Calculated properties

Calculations on the gas-phase reaction MoCl(CO)⁻ → Mo(CO)⁻ + Cl with ωB97M-V//ωB97X-D3(BJ) (remark: not checked against measurements; a ground state's spin is unsure; spin-contaminated) yield a dissociation energy at 0 K of 5.32 eV.